Simulation summary

* Ga-doped tetragonal (P42/nmc) ZrO₂ with Ga on 6.25% of cation sites and compensating vacancies on 1.56% of O sites, clamped to the polar phase's (111) plane at -2% biaxial strain, in its own lowest orientation, one quasi-random Zr30Ga2O63 cell: r2SCAN (remark: not checked against measurements; the tetragonal cell is distorted, and is tetragonal only on average) tr(ε_∞)/3 4.92
* InGaZnO₄ in the amorphous state, O atom (bonded to 2 In, 1 Ga and 1 Zn; 3.30 Å from the defect) at an O vacancy holding one H (charge -1; as H on metal; the missing O was bonded to 1 Ga and 3 Zn; nearest metals Zn at 1.8 Å, Zn at 1.9 Å, Zn at 2.0 Å, Ga at 3.0 Å and In at 3.3 Å): LAK on r2SCAN geometries (remark: such values missed their lab check; a learned potential made the glass; it may ionize in a larger cell; metals trap two of the electrons, and in HSE06 such forms are almost never as stable as charge +1) ¹⁷O quadrupolar coupling constant C_Q 1.56 MHz
* short-circuited SrRuO₃/BaTiO₃/SrRuO₃ (001) capacitor with a tetragonal P4mm film and RuO₂-terminated electrodes, 17 cation planes thick, ending in BaO, cubic perovskite SrRuO3 strained to fit the film, abrupt single-domain model, with Pb in place of all the outermost cations at its top interface, polarized away from the top interface: PBEsol on r2SCAN+rVV10 geometries (remark: not checked against measurements; a band edge is near the Fermi level in r2SCAN+rVV10, so carriers may spill into the film; sensitive to spin in the reference capacitor) electron barrier shift ΔΦ_e at the upper interface (nonstoichiometric minus stoichiometric) -0.12 eV
* gas-phase dissociative electron attachment e⁻ + InMe2(NH2) → InMe(NH2)⁻ + CH3: PBE0-D3(BJ)//ωB97X-D3(BJ) (remark: not checked against measurements; a structure keeps a stray imaginary mode) 0 K thermochemical threshold energy 1.24 eV
* rhodium–hafnium neutral-atom pair in isolation, lowest electronic state found, relative to the separate atoms: scalar-relativistic LDA (remark: not checked against measurements) E_int at R = 0.35 Å 10726.8 eV, E_int at R = 0.4 Å 7324.0 eV, E_int at R = 0.45 Å 5093.0 eV, E_int at R = 0.5 Å 3569.9 eV, E_int at R = 0.6 Å 1885.2 eV, E_int at R = 0.7 Å 1065.6 eV
* S_Mo in free-standing monolayer Janus 2H-MoSSe: HSE06 (remark: an unsure charge correction; such values missed their lab check) double acceptor level (2-/-) above E_v 2.53 eV, double acceptor level (2-/-) below E_c -0.43 eV, ε(-1/-2) vs. vacuum -3.53 eV
* HCl adsorbed on low-cristobalite SiO₂(101) with a surface OCH₃ density of 4.9 nm⁻², coverage 0.61 per nm², intact: r2SCAN+rVV10 shortest donor-H-to-acceptor distance in Cl-H···O hydrogen bonds from the adsorbate 1.72 angstrom, largest change in d(Cl–H) from the free to the adsorbed molecule 0.043 angstrom
* gaseous CuH(CH3)Cl: ωB97X-D3(BJ) (remark: a species has a lower, rearranged form) permanent electric dipole moment (μ) 4.50 D
* the gas-phase dissociation MoO2ClBr → MoO2Cl + Br: CCSD(T)//ωB97X-D3(BJ) (remark: not checked against measurements; some of this molecule's thresholds have a large triples correction) D_0 3.57 eV
* N at the Σ7 (0001) twist grain boundary in hcp Ru, one solute atom per 1.33 nm²: r2SCAN (remark: not checked against measurements) surface segregation energy from an interstitial site in bulk Ru, solute at its most stable site on either fracture surface (negative if bound) -3.10 eV
* amorphous In-Zn-O with In:Zn = 1:2, O atom (bonded to 2 In and 2 Zn at 1.99 to 2.24 Å), defect-free, quenched sample 2: HSE06 on r2SCAN geometries (remark: such values missed their lab check; a learned potential made the glass) ¹⁷O quadrupolar coupling constant C_Q 2.56 MHz
* ZrO2 [P42/nmc], interstitial W, in the growth that favours it most, with chemical potentials relative to the elements of 0 eV for W: r2SCAN with HSE06 band edges (remark: a lower state may be missing; not checked against measurements) formation energy E_f of the defect with charge +3 for a Fermi level at the top of the valence band -5.65 eV, formation energy E_f of the defect with charge +2 for a Fermi level at the top of the valence band -2.80 eV
* reaction CH3C(CH2)CH2* → tmm* + H* on Al-terminated θ-CuAl2(001), tmm: trimethylenemethane: harmonic transition-state theory on r2SCAN+rVV10//rev-vdW-DF2 (remark: the same calculation in rev-vdW-DF2 missed its lab check on barriers) base-10 logarithm of the forward reaction rate constant in s⁻¹ at 200 °C 2.4, base-10 logarithm of the forward reaction rate constant in s⁻¹ at 300 °C 4.4, base-10 logarithm of the forward reaction rate constant in s⁻¹ at 400 °C 5.7, log10 of the reverse rate constant in s⁻¹ at 300 °C, per site at unit coverages 1.0
* cubic BAs [F-43m], C on B's site, neutral, 1 unpaired electron, 1e20 defects/cm³, 300 K, relaxation-time approximation: HSE06 (partly with r2SCAN force constants) + T-matrix and Boltzmann transport (remark: the same calculation in r2SCAN missed its lab check; leaves out scattering by the defect's spin or reorientation; rough, as its electronic state depends on the k-points; the force constants are rough) frequency below which phonons contribute 50% of κ_L 4.0 THz, Λ_ph at 50% cumulative κ_ph 260 nm
* Ir4 cluster on Cu(100), lowest form found, unreacted with the surface: RPBE (remark: the same calculation in r2SCAN+rVV10 missed its lab check; a larger cell may hold a lower, longer shape) energy gain per atom on clustering of isolated adatoms (positive if clustering is favorable) 0.86 eV, formation energy per atom with respect to bulk metal 1.37 eV, mean adsorption energy per atom relative to free atoms (positive = exothermic) 5.16 eV, fragmentation energy into adsorbed clusters of 2 and 2 atoms 1.67 eV
* sapphire (aluminium oxide), point defect C(Al), charge +2, spin 1/2, about C1 symmetry, nucleus: C with 3 O at 1.29 to 1.30 Å, part of the defect, 2.85 Å from the atom with the most spin: DD-PBE0 on HSE06 geometries A_iso(¹³C) -0.09 MHz, anisotropic ¹³C HFC A_aniso (A∥ = A_iso + 2A_aniso) 0.84 MHz, N↑ − N↓ in the atom's Voronoi cell 0.000 electrons
* aqueous conversion of [CeF4(OH)(H2O)]²⁻ (octahedral, doublet) to [CeF4(OH)]²⁻ (trigonal bipyramidal, doublet), balanced by liquid water: ωB97M-V/SMD//B3LYP-D4 with 12 explicit outer waters and a learned potential's vibrations (remark: not checked against measurements; unsure by about 10 kJ/mol) standard Gibbs energy difference (products − reactants) at 25 °C 15.0 kJ mol⁻¹
* gas-phase reaction SiCl3(CH2CH2CH3) + B(OH)(OSiH3)2 → SiCl2(CH2CH2CH3)(OB(OSiH3)2) + HCl, second reactant: a molecular model of boron's hydroxyl; surface modeled: silica: transition-state theory with Eckart tunneling on PW6B95-D3(BJ)//ωB97X-D3(BJ) (remark: not checked against measurements; part of the path wasn't followed, so the barrier may be higher) common logarithm of the high-pressure limiting rate coefficient in cm³ molecule⁻¹ s⁻¹ at 100 °C -29.2, common logarithm of the high-pressure limiting rate coefficient in cm³ molecule⁻¹ s⁻¹ at 200 °C -26.5, common logarithm of the high-pressure limiting rate coefficient in cm³ molecule⁻¹ s⁻¹ at 300 °C -24.7, common logarithm of the high-pressure limiting rate coefficient in cm³ molecule⁻¹ s⁻¹ at 400 °C -23.5
* the reaction CHC* → C2* + H* on Ni/Si-terminated NiSi(010) (axes b < a < c): harmonic transition-state theory on r2SCAN+rVV10//rev-vdW-DF2 (remark: the same calculation in rev-vdW-DF2 missed its lab check on barriers; the surface itself rearranges) base-10 logarithm of the forward reaction rate constant in s⁻¹ at 200 °C 4.2, base-10 logarithm of the forward reaction rate constant in s⁻¹ at 300 °C 5.9, base-10 logarithm of the forward reaction rate constant in s⁻¹ at 400 °C 7.0, log10 of the reverse rate constant in s⁻¹ at 300 °C, per site at unit coverages 6.2
* adsorbed gold atom on the Al/Au-terminated (10-1) facet of AuAl in the P21/m structure, ideal cut, lowest-energy termination, cell with β = 92°: r2SCAN + transition-state theory with r2SCAN vibrations (remark: this method missed its lab check on pure metals' adatoms; a lower path may exist; may depend on the cell's size; this ideal face wouldn't be stable in equilibrium) log10 of the defect diffusivity perpendicular to [010] in cm²/s at 300 °C -6.9
* AlSb [F-43m], interstitial O, charge -2, no free-carrier scattering, 1e20 defects/cm³: HSE06 (partly with r2SCAN force constants) + T-matrix and Boltzmann transport (remark: the same calculation in r2SCAN missed its lab check on dopants that give free carriers; the defect's scattering is probably a little low) lattice thermal conductivity κ_L at 300 K for a boundary mean free path of 20 nm 3.63 W/(m K), lattice thermal conductivity κ_L at 300 K for a boundary mean free path of 100 nm 6.52 W/(m K), lattice thermal conductivity κ_L at 300 K for a boundary mean free path of 1000 nm 11.5 W/(m K)
* BaMgSi [P4/nmm], r2SCAN structure: r2SCAN + Boltzmann transport with a constant mean free path (remark: not checked against measurements; its Fermi surface is small, so slight doping could change this greatly) transverse orbital magnetoresistance ratio averaged over three axes for field times mean free path of 100 T nm 3.0 %, transverse orbital magnetoresistance ratio averaged over three axes for field times mean free path of 1000 T nm 90 %, orbital contribution to the longitudinal magnetoresistance at Bλ = 100 T nm, averaged over x, y and z 0.93 %, orbital contribution to the longitudinal magnetoresistance at Bλ = 1000 T nm, averaged over x, y and z 7.9 %
* a shorted capacitor of polar (Pca21) HfO2 (001) between Cu(111) electrodes, 8 cation planes thick, fcc Cu strained to fit the film, abrupt single-domain model, polarization counted from cubic fluorite, at the interface that the polarization points away from: r2SCAN+rVV10 (remark: not checked against measurements; the electrode is strained by up to 5.3%) N_contacts/A for O(film)–Cu(electrode) 17.8 per nm², d_min(O_film–Cu_electrode) 1.98 angstrom, interatomic distance averaged over O(film)···Cu(electrode) contacts 2.10 angstrom, N_contacts/A for Hf(film)–Cu(electrode) 30.6 per nm², d_min(Hf_film–Cu_electrode) 2.88 angstrom, interatomic distance averaged over Hf(film)···Cu(electrode) contacts 3.35 angstrom
* dissociative attachment process e + ZrI₄ → I⁻ + ZrI₃ in the gas phase: r2SCAN-D4//ωB97X-D3(BJ) (remark: not checked against measurements) 0 K thermochemical threshold energy 0.41 eV
* magnesia, point defect Er(Mg), with the pure elements as reservoirs: rev-vdW-DF2 with HSE06 band edges (remark: the guest's 4f shell is frozen; not checked against measurements) ΔH_f (E_F = E_VBM + E_g/2) -0.19 eV, stable charge state q at midgap E_F 1 e
* Cu2O [Pn-3m], Na on Cu's site: DD-RSH-CAM Na–O nearest-neighbour bond length for charge 0 2.09 angstrom, displacement of Na from the lattice site in charge state 0 0.01 angstrom
* bond scission of adsorbed CF₂O that gives CFO* and F* on tungsten (110): rev-vdW-DF2 (remark: this method missed its lab check; the saddle is mainly another motion than the bond's breaking) forward barrier E_a,fwd, referenced to the adsorbed reactant 0.19 eV, transition-state energy relative to the gas-phase reactant -1.12 eV
* CH* on the Si-terminated hexagonal MoSi₂(10-11) surface: RPBE//rev-vdW-DF2 (remark: the same calculation in rev-vdW-DF2 missed its lab check) reaction energy of formation from gaseous CH₄ and gaseous H₂ 1.36 eV
* Ta(NH)F3 adsorbed on N-terminated ε-TaN(10-11): rev-vdW-DF2 d(N–H) in the adsorbate 1.03 angstrom
* 4H-silicon carbide, point defect Pdᵢ, in the lowest form on its migration path: PBEsol (remark: a rival form or path lies close; not checked against measurements) V_rel (q = 0) 19.5 Å^3
* bare monoclinic HfO2(001), ordered monolayer of the phosphonic acid C2H7O3P (R-PO(OH)2 → RPO3H* + H*, R = ethyl, H* on a surface anion), 2.53 molecules per nm², 2 per cell: r2SCAN+rVV10 on rev-vdW-DF2 geometries (remark: not checked against measurements; protons moved, so the layer isn't quite the equation's product; includes a rearrangement of the surface) reaction energy per molecule relative to the uncoated surface and gas-phase molecules (negative = favorable) -4.45 eV
* oxygen vacancy in amorphous gallium–zinc oxide (Ga:Zn atomic ratio 5:1), 174-atom sample no. 1: HSE06 (relaxed in HSE06) (remark: a learned potential made the glass; not checked against measurements; the RPA puts such levels lower in energy; corrected for the glass's own relaxation) E_C − ε(+2/0) with each charge state at its lowest-energy site 0.27 eV